Simulation summary

Crystal  Symmetry  System  Method  Remark  Result
MgSe₂Zn  P-4m2  point defect Hf_Zn, ordered phase of the alloy  HSE  -  zero phonon line (hole capture at charge +1) 1.97 eV; relaxation energy (hole capture at charge +1) 0.40 eV; mean phonon energy (hole capture at charge +1) 29 meV; lower bound on the Huang Rhys factor (hole capture at charge +1) 13.9; classical barrier to nonradiative capture (hole capture at charge +1) 1.53 eV; emission peak if radiative (hole capture at charge +1) 1.57 eV
Hf(CH₃)* + H* → Hf* + CH₄* on Si-terminated HfSi(210) (axes b < c < a)  -  -  harmonic transition-state theory on optB88-vdW//rev-vdW-DF2  the same calculation in rev-vdW-DF2 missed its lab check on barriers; the saddle is only one stage's, and another may be higher; DFT didn't follow the whole path  log10 of the backward rate constant in s⁻¹ (300 °C, per site at unit coverages) 10.2
gaseous Hf(NEt2)3  -  name: tris(diethylamido)hafnium  binary-encounter-Bethe (BEB) theory on G0W0 levels//ωB97X-D3(BJ)  not checked against measurements  total electron-impact ionization cross section at 50 eV 48.1 Å²; total electron-impact ionization cross section at 70 eV 50.2 Å²; total electron-impact ionization cross section at 100 eV 48.4 Å²; total electron-impact ionization cross section at 200 eV 37.9 Å²; total electron-impact ionization cross section at 500 eV 22.0 Å²; total electron-impact ionization cross section at 1000 eV 13.3 Å²
N₂OSi₂  Cmc2₁  P_Si–P_Si pair, charge 0, C1 symmetry, atom: the defect's P, with 3 N and 1 O as neighbours  r²SCAN  -  on-site force constant (stiffest axis, with all other atoms held) 71.6 eV/Å²; on-site force constant (middle axis, with all other atoms held) 45.8 eV/Å²; on-site force constant (softest axis, with all other atoms held) 40.3 eV/Å²
Ge vacancy near the interface between SiO₂ and relaxed Si₀.₂₅Ge₀.₇₅(001)  -  Si₀.₂₅Ge₀.₇₅ side of interface 2, d = 6.1 Å, NN = 3 Ge + 1 Si  HSE  one site in one model; a nearby site is lower; a lower state of another sort isn't counted; this method missed its lab check  transition level above valence band of Si0.25Ge0.75 (-1/-2) 0.61 eV; transition level below conduction band of Si0.25Ge0.75 (-1/-2) 0.22 eV; transition level above valence band of amorphous SiO2 (-1/-2) 4.98 eV; transition level below conduction band of amorphous SiO2 (-1/-2) 2.49 eV; transition level above valence band of Si0.25Ge0.75 (-2/-3) 0.80 eV; transition level below conduction band of Si0.25Ge0.75 (-2/-3) 0.03 eV
α-cristobalite SiO₂(101) slab with 4.9 single Si–OH groups per square nanometer of surface  -  reaction O-Zr(MeCp)2(OMe)* + H2O → O-Zr(MeCp)2(OH)* + MeOH (co-reactant's ligand exchange; following O-H* + Zr(MeCp)2Me(OMe) → O-Zr(MeCp)2(OMe)* + CH4; the grafted Zr is bonded to one O of the surface), computational cell spanning 1.63 nm^2  transition-state theory on RPBE//r2SCAN+rVV10  r2SCAN+rVV10 missed its lab check on barriers; a higher saddle may lie on the way  log10 of the rate of crossing the barrier in s⁻¹ (from the gas at 1 Torr, per free site, 100 °C) -7.3; log10 of the rate of crossing the barrier in s⁻¹ (from the gas at 1 Torr, per free site, 200 °C) -5.4; log10 of the rate of crossing the barrier in s⁻¹ (from the gas at 1 Torr, per free site, 300 °C) -4.2; log10 of the rate of crossing the barrier in s⁻¹ (from the gas at 1 Torr, per free site, 400 °C) -3.3
θ-Al2O3  C2/m  Hf on Al's site next to a vacancy of O, in its lowest form at each charge  r²SCAN  the supercell may bias an open shell's anisotropy; not checked against measurements  lowest principal value of the elastic dipole (positive if it expands the crystal) (charge 0) 5.3 eV; middle principal value of the elastic dipole (positive if it expands the crystal) (charge 0) 7.1 eV; highest principal value of the elastic dipole (positive if it expands the crystal) (charge 0) 13.1 eV
AlSb  F-43m  point defect Agᵢ  HSE  a lower state may be missing; a charge may not be stable; this method missed its lab check on levels  zero phonon line (hole capture at charge 0) 1.36 eV; relaxation energy (hole capture at charge 0) 0.10 eV; emission peak if radiative (hole capture at charge 0) 1.26 eV; emission width at 300 K (hole capture at charge 0) 0.17 eV
monolayer of MoS2, then modified (S replaced by 2 O: 2.9 per nm²)  -  recoil ejection of S from the surface, T = 0 K, cell area A = 1.40 nm², outward recoil ⊥ surface, S bound to 4 substrate Mo atoms, height −2.17 Å relative to the topmost atom  r²SCAN  not checked against measurements  frozen-atom removal energy (to take neutral S far away with every atom frozen) 5.78 eV
amorphous InGaZnO₄ quenched at 3 K/ps  -  H that isn't a hydroxyl's at an O vacancy holding one H (charge 0; with one electron trapped on metals)  HSE06 on r2SCAN geometries  not checked against measurements; a learned potential made the glass; such forms are almost never the stable ones; most sites may ionize in a larger cell; some sites aren't minima in HSE06; some sites have a separate and much higher structure than the next lower charge's  isotropic ¹H hyperfine coupling (mean over the 3 sites where it's bonded to 2 Zn) 79 MHz
AlInP₂  P-4m2  point defect Sr_Al, Δμ_i = 0 for all elements, relative to the elemental phases  HSE  not checked against measurements  formation energy with Fermi level in mid gap 1.00 eV; most stable charge with Fermi level in mid gap -1 e; formation energy with Fermi level at valence band top (charge 0) 1.78 eV; formation energy with Fermi level at valence band top (charge -1) 2.13 eV
gaseous Zr(SH)4  -  name: tetrakis(sulfanyl)zirconium  G0W0@ωB97X-D3(BJ)//ωB97X-D3(BJ)  not checked against measurements  binding energy of occupied level 1 (counted from the highest, with levels of like energy grouped) 10.0 eV; binding energy of occupied level 2 (counted from the highest, with levels of like energy grouped) 10.4 eV; binding energy of occupied level 3 (counted from the highest, with levels of like energy grouped) 10.7 eV; binding energy of occupied level 4 (counted from the highest, with levels of like energy grouped) 11.1 eV; binding energy of occupied level 5 (counted from the highest, with levels of like energy grouped) 11.6 eV; binding energy of occupied level 6 (counted from the highest, with levels of like energy grouped) 14.2 eV
Al3Ti  I4/mmm  free-standing 0.86 nm diameter [110] nanowire, D022 structure, 20 atoms per repeat, as Al15Ti5  PBEsol on rescaled r2SCAN geometries  not checked against measurements  excess energy over the bulk crystal (0 K) 0.871 eV/atom; excess energy per nominal surface area (0 K) 1.92 J/m²
reaction of H₃O⁺(aq) with the SiO₂ model cluster Si(OSiH₃)₂(OH)-OH that hydrolyzes the Si–O bond  -  microsolvated by 3 extra waters, 1 mol/L etchant, associative route  PBE0-D3(BJ)/SMD//B3LYP-D4  this method missed its lab check; the change with temperature is unreliable; probably too high, as the hydronium must stay beside the bond  log10 of the Eyring rate per bond in s⁻¹ (80 °C, 1 mol/L of etchant) 0.3; log10 of the Eyring rate per bond in s⁻¹ (160 °C, 1 mol/L of etchant) 0.9
tetragonal O₃SrTi  I4/mcm  point defect Ag_Ti, charge 0, spin 1/2, about C1 symmetry, nucleus: Ti with 6 O at 1.87 to 2.05 Å, 3.96 Å from the atom with the most spin, mean of 2 alike  r2SCAN on HSE06 geometries  not checked against measurements; this charge is never the stable one; some of the distortion may be the host's own  quadrupole coupling eQVzz/h of ⁴⁷Ti -21.0 MHz
hydroxylated monoclinic HfO2(-111), with 2.3 terminal OH and 2.3 bridging OH per nm²  -  band of the bend of OH bonded to two Hf (mixed with the Si-O stretch of O bonded to Hf and Si; the higher in wavenumber of 2 such; one mode per cell) at the reacting site after the step O-H* + SiMe3Cl → O-SiMe3* + HCl, 1.3 nm² cell  GGA-PBEsol  such values missed their lab check in r2SCAN+rVV10; the product may have lower forms  harmonic wavenumber 1008 cm-1